Calculated properties

According to PET-OMAD-S (machine-learned potential), Al3Ga2AsSb4 [Imm2] has a θD from elastic constants of 271.0 K. At the r2SCAN level, a neutral Ba vacancy defect (8-fold site) in Ba3GeO5 [I4/mcm] (36-atom cell) shows a highest spin magnetic moment among all atomic sites of 0.517 μ_B. According to WC, Ag4Al3GaO8 [R-3m] has a mh* (harmonic average over directions) of 0.808 mₑ, a frequency of the highest optical mode at Γ in the computed cell of 683.5 cm-1 and an enthalpy of mixing ΔH_mix from the R-3m end members AgGaO2 and AgAlO2 of 4.838 meV/atom. Experimentally, bulk NiSi (Pnma) has a band gap of 0 eV (metallic, no gap). According to WC, a (001) slab of MnP-type NiSi (14.0 Å film) has a computed band gap of 0.00 eV. At the r2SCAN+rVV10 level, CrSiTe3 [R-3] (remark: doubtful: it includes the strain energy of another functional's geometry) shows an E_f of -0.32 eV per atom. At the rev-vdW-DF2 level, an isolated sheet of 3R-MoSe2 (1 layer) shows a mh* (harmonic average over directions) of 0.661 mₑ. At the PBE level, L12 FePd3 [Pm-3m] (remark: doubtful) shows an average vF of 2.983 10⁵ m/s. At the PBE level, La2KRbTe4 [C2/m] shows a computed Eg (direct) of 1.810 eV. At the r2SCAN+rVV10 level, a neutral Mn vacancy in MnSe [R-3m] (28-atom cell) (remark: doubtful: the moment doesn't fit the electron count, so bands are partly filled on this k-mesh) shows a total spin magnetic moment of the cell of 3.305 μ_B and a highest spin magnetic moment among all atomic sites of 4.334 μ_B. At the vdW-DF2 level, an isolated sheet of InSbTe3 [R3m] (2 layers) (remark: doubtful) shows an E_vac − E_VBM of 5.29 eV. According to HSE06, C substituting for N in wurtzite AlN (under -0.5% of biaxial strain in the (0001) plane, 25% C) (remark: doubtful) has a total spin magnetic moment of the cell of 0.120 μ_B and a highest spin magnetic moment among all atomic sites of 0.065 μ_B. According to MACE-MPA-0 (machine-learned potential), a (010) slab of Pd3P [Pnma] (7.4 Å film) has a surface formation energy of 1.13 J m⁻².